First-principles data

## CdTaNbO6 in Cm
PBEsol results
bulk modulus: 114 GPa

## Sc4Rh2AuCu in R-3m
PBEsol results
bulk modulus: 129 GPa

## K4ThO4 in C2/m
SevenNet-0 (machine-learned potential) results
bulk modulus: 29 GPa

## InGaAlSb3 in Amm2
PET-OMat-S (machine-learned potential) results
bulk modulus: 40 GPa